DFT results

PBEsol gives Co(Al) in B3 aluminum arsenide (defect charge -1, spin magnetic moment 3 μB) a cobalt–arsenic distance for the 4 closest arsenic neighbors of 2.35 Å and a Co–As bond-stretching stiffness for each of the 4 As atoms closest to Co of 5.7 eV/Å². r2SCAN predicts that Co on B's site in cubic BAs [F-43m] (charge -1, 3 unpaired electrons) has a cobalt–arsenic distance for the 4 closest arsenic neighbors of 2.22 Å and a Co–As bond-stretching stiffness for each of the 4 As atoms closest to Co of 11.5 eV/Å².